Bi2FeTiO6 (P1)
functional: HSE
electronic permittivity: 5.81
refractive index: 2.41
birefringence: 0.109
reflectance below the gap: 0.171
electronic polarisability: 19.0 Å³ per formula unit

digallium trisulfide (Ga2S3) (R-3m)
functional: r²SCAN with spin–orbit coupling
remark: The undoped crystal's own electrons and holes change the coefficient by 10 μV/K or more up to 10¹⁹ per cm³ at 600 K and up to 10²⁰ at 900 K, and the second set's often at heavier doping and lower temperature too. Those values, of which some even have their sign reversed, hang on the gap, and on giving electrons and holes the same relaxation time. r2SCAN usually makes a gap too narrow. HSE06 gives these bands a gap of 1.01 eV
undoped conductivity over relaxation time (a, 300 K): 0.00028 ×10¹⁸ per Ω m s
undoped conductivity over relaxation time (a, 600 K): 0.12 ×10¹⁸ per Ω m s
undoped conductivity over relaxation time (a, 900 K): 1.2 ×10¹⁸ per Ω m s
undoped conductivity over relaxation time (c, 300 K): 0.00037 ×10¹⁸ per Ω m s
undoped conductivity over relaxation time (c, 600 K): 0.13 ×10¹⁸ per Ω m s
undoped conductivity over relaxation time (c, 900 K): 1.0 ×10¹⁸ per Ω m s